MnFe$_3$Ni$_2$ (#99), Pt$_{\mathrm{Ni}}$ center (next to 6 Fe, 4 Mn and 4 Ni), 25% Pt-doped by AM05 => density of states N(E) averaged over approximately E$_F$ ± 0.4 eV 1.153 states/eV per atom, spin polarization around the Fermi energy -38.01 %, net magnetic moment of the simulation cell (spin only) 25.22 μ_B, maximum atom-resolved spin moment 3.141 μ_B
Ru$_3$GeSi$_2$ (#123), Ru$_{\mathrm{Si}}^{0}$ center, supercell of 24 atoms by OFR2 => density of states N(E) averaged over approximately E$_F$ ± 0.4 eV 0.339 states/eV per atom
Ca$_2$PtAuN (#123), V$_{\mathrm{Pt}}^{0}$ center, supercell of 30 atoms by r2SCAN+SOC => density of states N(E) averaged over approximately E$_F$ ± 0.4 eV 0.439 states/eV per atom
Zr6FeAs2 (P31m), Si substituting for As, 1 in 6 by DFT-r2SCAN => density of states N(E) averaged over approximately E$_F$ ± 0.4 eV 0.894 states/eV per atom
W$_5$Al$_6$ (#65) by revTPSS => density of states N(E) averaged over approximately E$_F$ ± 0.4 eV 0.541 states/eV per atom
Ti$_8$CN$_4$ (#115) by SCAN+rVV10 => density of states N(E) averaged over approximately E$_F$ ± 0.4 eV 0.513 states/eV per atom
Co$_6$AlGe (#123), Ge$_{\mathrm{Al}}^{0}$ center, supercell of 32 atoms by SOGGA => density of states N(E) averaged over approximately E$_F$ ± 0.4 eV 1.235 states/eV per atom, spin polarization around the Fermi energy -64.37 %, net magnetic moment of the simulation cell (spin only) 30.93 μ_B, maximum atom-resolved spin moment 1.591 μ_B
Hf$_4$Al$_3$ (#65) by DFT-PBEsol => density of states N(E) averaged over approximately E$_F$ ± 0.4 eV 0.493 states/eV per atom
La4Pt3Au (Pmm2), neutral Au-on-Pt antisite (site 3 of 3), 32-atom cell by DFT-r2SCAN => density of states N(E) averaged over approximately E$_F$ ± 0.4 eV 0.751 states/eV per atom
CuPtSb (#64) by HSE12s => density of states N(E) averaged over approximately E$_F$ ± 0.4 eV 0.306 states/eV per atom
Ni4Co3In3 (P2/m) by DFT-HSE06 => density of states N(E) averaged over approximately E$_F$ ± 0.4 eV 0.297 states/eV per atom, spin polarization around the Fermi energy -6.46 %, maximum atom-resolved spin moment 2.242 μ_B
Pd, Re$_{\mathrm{Pd}}$ center, 12.5% Re-doped by LAK => density of states N(E) averaged over approximately E$_F$ ± 0.4 eV 1.197 states/eV per atom, spin polarization around the Fermi energy 1.76 %, maximum atom-resolved spin moment 2.652 μ_B
SrAg5 (F-43m), Zr substituting for Sr, 1 in 4 by DFT-PBEsol => density of states N(E) averaged over approximately E$_F$ ± 0.4 eV 0.443 states/eV per atom
Y$_4$SiGeTe$_2$ (#10), Bi$_{\mathrm{Te}}$ center (site 1 of 2), substitution level 1/8 by DFT-HSE06 => density of states N(E) averaged over approximately E$_F$ ± 0.4 eV 0.217 states/eV per atom
PaP$_2$ (#129) by HSE12s => density of states N(E) averaged over approximately E$_F$ ± 0.4 eV 0.360 states/eV per atom
GdAuCu$_4$ (#216), C$_{\mathrm{i}}^{0}$ center, supercell of 24 atoms by HSEsol => density of states N(E) averaged over approximately E$_F$ ± 0.4 eV 0.307 states/eV per atom, spin polarization around the Fermi energy -8.36 %, net magnetic moment of the simulation cell (spin only) 28.97 μ_B, maximum atom-resolved spin moment 7.091 μ_B
Sc$_2$PdAu (#123) by SOGGA11 => density of states N(E) averaged over approximately E$_F$ ± 0.4 eV 0.712 states/eV per atom
Ti3C2Si (P63/mmc), Nb substituting for Ti (3-fold site), 1 in 24 by HSEsol => density of states N(E) averaged over approximately E$_F$ ± 0.4 eV 0.252 states/eV per atom
CaZn$_4$Ge$_3$ (#123) by DFT-PBEsol => density of states N(E) averaged over approximately E$_F$ ± 0.4 eV 0.212 states/eV per atom
Zr$_4$SnC$_2$Sb (#187) by DFT-PBEsol => density of states N(E) averaged over approximately E$_F$ ± 0.4 eV 0.415 states/eV per atom
Ba$_2$DyNbO$_6$ (#225), Cl$_{\mathrm{O}}$ center, 16.7% Cl-doped by DFT-PBEsol (remark: doubtful) => density of states N(E) averaged over approximately E$_F$ ± 0.4 eV 0.712 states/eV per atom
TiMo$_2$NbSe$_8$ (#25) by DFT-r2SCAN => density of states N(E) averaged over approximately E$_F$ ± 0.4 eV 0.545 states/eV per atom
Sr$_2$RuGa$_3$ (#194) by DFT-HSE06 => density of states N(E) averaged over approximately E$_F$ ± 0.4 eV 0.461 states/eV per atom
Zr$_5$TaC$_2$N$_4$ (#187) by r2SCAN+D3(BJ) => density of states N(E) averaged over approximately E$_F$ ± 0.4 eV 0.237 states/eV per atom
Fe$_2$PtAl$_3$ (#123), V$_{\mathrm{Fe}}^{0}$ center, supercell of 24 atoms by DFT (LDA) => density of states N(E) averaged over approximately E$_F$ ± 0.4 eV 0.732 states/eV per atom, net magnetic moment of the simulation cell (spin only) 0.019 μ_B, maximum atom-resolved spin moment 0.006 μ_B
TaNb3W2C3 (P3m1) by BLYP => density of states N(E) averaged over approximately E$_F$ ± 0.4 eV 0.409 states/eV per atom
LaRuSi2 (P21/m), Pt substituting for Ru, 1 in 8 by r2SCAN+SOC => density of states N(E) averaged over approximately E$_F$ ± 0.4 eV 0.370 states/eV per atom
NbFeNiGa (#216), Nb$_{\mathrm{Fe}}^{0}$ center, supercell of 32 atoms by DFT-r2SCAN => density of states N(E) averaged over approximately E$_F$ ± 0.4 eV 0.548 states/eV per atom, spin polarization around the Fermi energy 11.06 %, net magnetic moment of the simulation cell (spin only) 12.68 μ_B, maximum atom-resolved spin moment 1.637 μ_B
BaCa3Pd8 (P3m1), Y substituting for Ca (next to 4 Ca and 12 Pd), 1 in 9 by DFT-HSE06 => density of states N(E) averaged over approximately E$_F$ ± 0.4 eV 0.256 states/eV per atom
W2V2S7Se (P3m1), Cl substituting for S (site 6 of 7), 1 in 21 by r2SCAN+D3(BJ) => density of states N(E) averaged over approximately E$_F$ ± 0.4 eV 0.194 states/eV per atom, spin polarization around the Fermi energy -59.04 %, net magnetic moment of the simulation cell (spin only) 4.969 μ_B, maximum atom-resolved spin moment 1.050 μ_B
Pt$_2$CoNi$_4$Al$_7$ (#6) by TPSS => density of states N(E) averaged over approximately E$_F$ ± 0.4 eV 0.429 states/eV per atom, spin polarization around the Fermi energy -4.00 %, maximum atom-resolved spin moment 0.641 μ_B
CeNiGa (#189), V$_{\mathrm{Ga}}^{0}$ center, supercell of 27 atoms by DFT-r2SCAN (remark: doubtful) => density of states N(E) averaged over approximately E$_F$ ± 0.4 eV 1.875 states/eV per atom